DFT results

gaseous IrF3Cl⁺, singlet, cation of: chlorotrifluoroiridium | ωB97X-D3(BJ) (remark: a ground state's spin is unsure) | Ir Hirshfeld charge 0.95 e | q_Hirshfeld per F atom -0.04 e | Cl Hirshfeld charge 0.15 e
gaseous Ir(PF3)2⁻, singlet, anion of: bis(trifluorophosphine)iridium | ωB97X-D3(BJ) | Ir Hirshfeld charge -0.36 e | Hirshfeld charge on each trifluorophosphine ligand -0.32 e
gaseous IrH(CO), name: carbonylhydridoiridium | ωB97X-D3(BJ) | Ir Hirshfeld charge 0.07 e | H Hirshfeld charge -0.01 e | CO ligand charge (Hirshfeld) -0.05 e
gaseous IrMe(CO)4⁺, doublet, cation of: tetracarbonyl(methyl)iridium | ωB97X-D3(BJ) | Ir Hirshfeld charge 0.21 e | methyl ligand charge (Hirshfeld) -0.02 e | lowest Hirshfeld charge on any carbonyl ligand 0.18 e | maximum Hirshfeld partial charge among the CO ligands 0.20 e | Hirshfeld spin on Ir 0.66 | Hirshfeld spin population on the methyl ligand 0.04
gaseous Ir(chd), name: (1,3-cyclohexadiene)iridium | ωB97X-D3(BJ) | Ir Hirshfeld charge -0.01 e | Hirshfeld charge on the 1,3-cyclohexadiene ligand 0.01 e | Hirshfeld spin on Ir 0.86 | Hirshfeld spin population on the 1,3-cyclohexadiene ligand 0.14
gaseous IrMe3⁻, doublet, anion of: trimethyliridium | ωB97X-D3(BJ) | Ir Hirshfeld charge -0.06 e | least positive partial charge on a single methyl ligand from Hirshfeld population analysis -0.36 e | maximum Hirshfeld charge on a single methyl ligand -0.23 e | Hirshfeld spin on Ir 0.82 | lowest Hirshfeld spin population among the CH3 ligands 0.01 | highest Hirshfeld spin population among the methyl ligands 0.08
gaseous Ir(PMe3), name: (trimethylphosphine)iridium | ωB97X-D3(BJ) | Ir Hirshfeld charge -0.24 e | Hirshfeld charge on the trimethylphosphine ligand 0.24 e | Hirshfeld spin on Ir 1.01 | Hirshfeld α − β electron population of the P(CH₃)₃ ligand 0.00
gaseous IrBr(CO)2⁻, doublet, anion of: bromodicarbonyliridium | ωB97X-D3(BJ) | Ir Hirshfeld charge -0.13 e | Br Hirshfeld charge -0.43 e | lowest Hirshfeld charge on any carbonyl ligand -0.23 e | maximum Hirshfeld partial charge among the CO ligands -0.21 e | Hirshfeld spin on Ir 0.55 | Hirshfeld spin on Br 0.09